First-principles data

Formula	Space group	Functional	Result	experiment
ZrP2Se6	P42/m, tetragonal	r2SCAN+rVV10	m*_DOS (electrons) 0.82 m_e; NC (300 K) 1.9e+19 cm⁻³; E_CB2 − E_CB1 0.28 eV; effective mass (holes) 0.64 m_e; effective hole mass for density of states calculations 2.6 m_e; effective DOS Nv (T = 300 K) 1.1e+20 cm⁻³	-
PuNpNa2Cl8	P2/m, monoclinic	r2SCAN+rVV10	m*_DOS (electrons) 15 m_e; NC (300 K) 1.4e+21 cm⁻³; energy separation to the next conduction band of the same spin 0.18 eV; energy of the opposite-spin conduction band minimum above the CBM 1.59 eV; effective mass (holes) 11 m_e; effective hole mass for density of states calculations 8.7 m_e	-
CaBr2·4H2O	P-1, triclinic	r2SCAN+rVV10	m*_DOS (electrons) 0.38 m_e; NC (300 K) 6e+18 cm⁻³; E_CB2 − E_CB1 1.31 eV; effective mass (holes) 2.4 m_e; effective hole mass for density of states calculations 4.5 m_e; effective DOS Nv (T = 300 K) 2.4e+20 cm⁻³	-
PuBaK2F8	I-4m2, tetragonal	r2SCAN	m*_DOS (electrons) 28 m_e; NC (300 K) 3.7e+21 cm⁻³; energy separation to the next conduction band of the same spin 0.00 eV; energy of the opposite-spin conduction band minimum above the CBM 1.10 eV; effective mass (holes) 49 m_e; effective hole mass for density of states calculations 18 m_e	-
BaZnAsF	P4/nmm	r2SCAN	m*_DOS (electrons) 0.39 m_e; NC (300 K) 6.1e+18 cm⁻³; E_CB2 − E_CB1 1.18 eV; effective mass (holes) 0.52 m_e; effective hole mass for density of states calculations 2.9 m_e; effective DOS Nv (T = 300 K) 1.2e+20 cm⁻³	-
Zn2GdCeAs2O2	P4mm, tetragonal	r2SCAN	m*_DOS (electrons) 0.39 m_e; NC (300 K) 6.1e+18 cm⁻³; energy separation to the next conduction band of the same spin 0.59 eV; energy of the opposite-spin conduction band minimum above the CBM 0.17 eV; effective mass (holes) 13 m_e; effective hole mass for density of states calculations 8.2 m_e	-
C11H12N4O8Zn2	P-1	r2SCAN+rVV10	m*_DOS (electrons) 12 m_e; NC (300 K) 1e+21 cm⁻³; E_CB2 − E_CB1 0.55 eV; effective mass (holes) 7.1 m_e; effective hole mass for density of states calculations 8.2 m_e; effective DOS Nv (T = 300 K) 5.9e+20 cm⁻³	-
ScSiTe3	P-31m, trigonal	r2SCAN+rVV10	m*_DOS (electrons) 1.4 m_e; NC (300 K) 4e+19 cm⁻³; E_CB2 − E_CB1 0.64 eV; effective mass (holes) 0.46 m_e; effective hole mass for density of states calculations 1.2 m_e; effective DOS Nv (T = 300 K) 3.4e+19 cm⁻³	-
Be3K4O5	C2/c, monoclinic	r2SCAN	m*_DOS (electrons) 0.52 m_e; NC (300 K) 9.4e+18 cm⁻³; E_CB2 − E_CB1 1.59 eV; effective mass (holes) 17 m_e; effective hole mass for density of states calculations 15 m_e; effective DOS Nv (T = 300 K) 1.5e+21 cm⁻³	-
TiLaRbO4	P4/nmm, tetragonal	r2SCAN	m*_DOS (electrons) 2.3 m_e; NC (300 K) 9e+19 cm⁻³; E_CB2 − E_CB1 0.00 eV; effective mass (holes) 8.1 m_e; effective hole mass for density of states calculations 16 m_e; effective DOS Nv (T = 300 K) 1.7e+21 cm⁻³	-
UTl2F8	I4/mmm, tetragonal	r2SCAN	m*_DOS (electrons) 24 m_e; NC (300 K) 3e+21 cm⁻³; E_CB2 − E_CB1 0.00 eV; effective mass (holes) 1.5 m_e; effective hole mass for density of states calculations 2.3 m_e; effective DOS Nv (T = 300 K) 8.8e+19 cm⁻³	-
Rb5Au3O2	Pbam	r2SCAN+rVV10	m*_DOS (electrons) 1.7 m_e; NC (300 K) 5.7e+19 cm⁻³; E_CB2 − E_CB1 0.00 eV; effective mass (holes) 4.2 m_e; effective hole mass for density of states calculations 10 m_e; effective DOS Nv (T = 300 K) 8.4e+20 cm⁻³	-
BaFeSe2O8	P-1, triclinic	r2SCAN+U	m*_DOS (electrons) 0.33 m_e; NC (300 K) 4.8e+18 cm⁻³; energy separation to the next conduction band of the same spin 1.20 eV; energy of the opposite-spin conduction band minimum above the CBM 0.14 eV; effective mass (holes) 19 m_e; effective hole mass for density of states calculations 13 m_e	-
Cs2GdScSe4	P-3m1	r2SCAN+rVV10	m*_DOS (electrons) 1.5 m_e; NC (300 K) 4.4e+19 cm⁻³; energy separation to the next conduction band of the same spin 0.00 eV; effective mass (holes) 0.95 m_e; effective hole mass for density of states calculations 2.6 m_e; effective DOS Nv (T = 300 K) 1e+20 cm⁻³	-
SnGaSrH	P3m1, trigonal	r2SCAN	m*_DOS (electrons) 1.9 m_e; NC (300 K) 6.5e+19 cm⁻³; E_CB2 − E_CB1 0.67 eV; effective mass (holes) 0.18 m_e; effective hole mass for density of states calculations 0.37 m_e; effective DOS Nv (T = 300 K) 5.6e+18 cm⁻³	-
Hg2PbCs2Te4	C2/m, monoclinic	r2SCAN+rVV10	m*_DOS (electrons) 0.81 m_e; NC (300 K) 1.8e+19 cm⁻³; E_CB2 − E_CB1 0.64 eV; effective mass (holes) 0.97 m_e; effective hole mass for density of states calculations 2.7 m_e; effective DOS Nv (T = 300 K) 1.1e+20 cm⁻³	-
La4Sr3O9	R3, rhombohedral	r2SCAN	m*_DOS (electrons) 0.63 m_e; NC (300 K) 1.3e+19 cm⁻³; E_CB2 − E_CB1 0.99 eV; effective mass (holes) 3.5 m_e; effective hole mass for density of states calculations 4.1 m_e; effective DOS Nv (T = 300 K) 2.1e+20 cm⁻³	-
HfCl4	P2/c, monoclinic	r2SCAN+rVV10	m*_DOS (electrons) 5.0 m_e; NC (300 K) 2.8e+20 cm⁻³; E_CB2 − E_CB1 0.00 eV; effective mass (holes) 2.6 m_e; effective hole mass for density of states calculations 4.3 m_e; effective DOS Nv (T = 300 K) 2.2e+20 cm⁻³	-
SnZnK2Br6	R3, rhombohedral	r2SCAN+rVV10	m*_DOS (electrons) 1.3 m_e; NC (300 K) 3.7e+19 cm⁻³; E_CB2 − E_CB1 1.20 eV; effective mass (holes) 2.9 m_e; effective hole mass for density of states calculations 9.3 m_e; effective DOS Nv (T = 300 K) 7.1e+20 cm⁻³	-
CuPb2Cl6	P21/c, monoclinic	r2SCAN+rVV10	m*_DOS (electrons) 7.9 m_e; NC (300 K) 5.6e+20 cm⁻³; energy separation to the next conduction band of the same spin 0.00 eV; energy of the opposite-spin conduction band minimum above the CBM 2.74 eV; effective mass (holes) 7.7 m_e; effective hole mass for density of states calculations 6.5 m_e	-
Na2K2SeS	P4mm, tetragonal	r2SCAN+rVV10	m*_DOS (electrons) 0.29 m_e; NC (300 K) 4e+18 cm⁻³; E_CB2 − E_CB1 1.55 eV; effective mass (holes) 2.0 m_e; effective hole mass for density of states calculations 7.1 m_e; effective DOS Nv (T = 300 K) 4.8e+20 cm⁻³	-
NbAcON2	P4mm, tetragonal	r2SCAN	m*_DOS (electrons) 0.45 m_e; NC (300 K) 7.4e+18 cm⁻³; E_CB2 − E_CB1 1.14 eV; effective mass (holes) 0.99 m_e; effective hole mass for density of states calculations 2.6 m_e; effective DOS Nv (T = 300 K) 1.1e+20 cm⁻³	-
CdTe	-	r2SCAN+rVV10	m*_DOS (electrons) 0.094 m_e; NC (300 K) 7.2e+17 cm⁻³; E_CB2 − E_CB1 3.71 eV; effective mass (holes) 0.57 m_e; effective hole mass for density of states calculations 1.7 m_e; effective DOS Nv (T = 300 K) 5.5e+19 cm⁻³	hole mass 0.63 m_e
RhFr2O3	Cmcm, orthorhombic	r2SCAN+rVV10	m*_DOS (electrons) 22 m_e; NC (300 K) 2.5e+21 cm⁻³; energy separation to the next conduction band of the same spin 0.44 eV; effective mass (holes) 16 m_e; effective hole mass for density of states calculations 10 m_e; effective DOS Nv (T = 300 K) 7.9e+20 cm⁻³	-
TiSrN2	P4/nmm, tetragonal	r2SCAN	m*_DOS (electrons) 1.1 m_e; NC (300 K) 2.8e+19 cm⁻³; E_CB2 − E_CB1 1.65 eV; effective mass (holes) 0.60 m_e; effective hole mass for density of states calculations 1.7 m_e; effective DOS Nv (T = 300 K) 5.8e+19 cm⁻³	-
Y2OTe2	C2/m, monoclinic	r2SCAN+rVV10	m*_DOS (electrons) 0.67 m_e; NC (300 K) 1.4e+19 cm⁻³; E_CB2 − E_CB1 0.66 eV; effective mass (holes) 1.3 m_e; effective hole mass for density of states calculations 4.7 m_e; effective DOS Nv (T = 300 K) 2.5e+20 cm⁻³	-
Sr3GeO	Imma	r2SCAN+rVV10	m*_DOS (electrons) 0.32 m_e; NC (300 K) 4.5e+18 cm⁻³; E_CB2 − E_CB1 0.00 eV; effective mass (holes) 0.19 m_e; effective hole mass for density of states calculations 0.23 m_e; effective DOS Nv (T = 300 K) 2.7e+18 cm⁻³	-
Mn2Cs3Cl7	I4/mmm, tetragonal	r2SCAN+U+rVV10	m*_DOS (electrons) 1.9 m_e; NC (300 K) 6.5e+19 cm⁻³; energy separation to the next conduction band of the same spin 0.00 eV; effective mass (holes) 6.9 m_e; effective hole mass for density of states calculations 8.5 m_e; effective DOS Nv (T = 300 K) 6.2e+20 cm⁻³	-
K2SCl6	Fm-3m, cubic	r2SCAN+rVV10	m*_DOS (electrons) 1.2 m_e; NC (300 K) 3.4e+19 cm⁻³; E_CB2 − E_CB1 1.16 eV; effective mass (holes) 2.0 m_e; effective hole mass for density of states calculations 8.8 m_e; effective DOS Nv (T = 300 K) 6.5e+20 cm⁻³	-
MoLa2CaO6	P21/c, monoclinic	r2SCAN+U	m*_DOS (electrons) 16 m_e; NC (300 K) 1.6e+21 cm⁻³; energy separation to the next conduction band of the same spin 0.00 eV; effective mass (holes) 8.4 m_e; effective hole mass for density of states calculations 8.6 m_e; effective DOS Nv (T = 300 K) 6.3e+20 cm⁻³	-
C12H12N6O4	P-1	r2SCAN+rVV10	m*_DOS (electrons) 2.7 m_e; NC (300 K) 1.1e+20 cm⁻³; E_CB2 − E_CB1 1.14 eV; effective mass (holes) 12 m_e; effective hole mass for density of states calculations 11 m_e; effective DOS Nv (T = 300 K) 9.7e+20 cm⁻³	-
ScVF6	Fm-3m	r2SCAN+U	m*_DOS (electrons) 7.9 m_e; NC (300 K) 5.6e+20 cm⁻³; energy separation to the next conduction band of the same spin 1.18 eV; effective mass (holes) 17 m_e; effective hole mass for density of states calculations 21 m_e; effective DOS Nv (T = 300 K) 2.5e+21 cm⁻³	-